First-principles data

With HSE06, we obtain for calcium hafnium zirconium telluride (Ca4Hf3ZrTe12) (P-1) (remark: doubtful: it includes the strain energy of another functional's geometry) an excess enthalpy over a mechanical mixture of Pnma CaHfTe3 and Pnma CaZrTe3 of -0.164 meV per atom.